Computed values

Rh (fcc) sigma-3 (112)[1-10] symmetric tilt grain boundary containing Ti, on a Rh site at a distance of 0.5 Å from the grain boundary plane, 1 solute atom per 0.71 nm² of boundary
functional: DFT-r2SCAN
remark: this method missed its lab check
E_seg vs. substitutional solute in bulk Rh (E_seg < 0: segregation favored): 0.18 eV